| Compound | System | Functional | Remark | Nuclear quadrupole coupling constant C_Q of ⁷¹Ga [MHz] |
|---|---|---|---|---|
| amorphous InGaZnO4 (cooled at 270 K/ps) | Ga atom (bonded to 4 O; 3.69 Å from the defect) at interstitial H (charge -1; as H on metal; nearest metals Zn at 1.6 Å, Zn at 1.8 Å, In at 2.7 Å, Zn at 3.2 Å and Zn at 3.6 Å) | LAK on r2SCAN geometries | such values missed their lab check; a learned potential made the glass; the structure isn't a minimum in HSE06; usually not the lowest form at this charge | 17.8 |
| amorphous Ga2O3 | Ga atom (bonded to 5 O at 1.91 to 1.99 Å), non-defective cell, melt-quench realization 2 | HSE06 on r2SCAN geometries | such values missed their lab check; a learned potential made the glass | 17.0 |